DFT results

Calculations on the reaction BH(CO)(g) + e⁻ → BH⁻(g) + CO⁺(g) + e⁻ with CCSD(T)//ωB97X-D3(BJ) (remark: not checked against measurements) yield a thermochemical threshold energy at 0 K of 15.49 eV. Calculations on the gas-phase dissociative electron attachment e⁻ + PCl2(NHMe) → PCl2 + NHMe⁻ with r2SCAN-D4//ωB97X-D3(BJ) (remark: not checked against measurements) yield a thermochemical threshold energy at 0 K of 2.78 eV. Calculations on the gas-phase dissociative ionization e⁻ + AsCl2(NEtMe) → AsCl2⁺ + NEtMe + 2 e⁻ with CCSD(T)//ωB97X-D3(BJ) (remark: not checked against measurements) yield a thermochemical threshold energy at 0 K of 11.25 eV. Calculations on the gas-phase dissociative electron attachment e⁻ + AlMe2(OAc) → AlMe2 + OAc⁻ with B2GP-PLYP-D3(BJ)//ωB97X-D3(BJ) (remark: not checked against measurements) yield a thermochemical threshold energy at 0 K of 2.80 eV.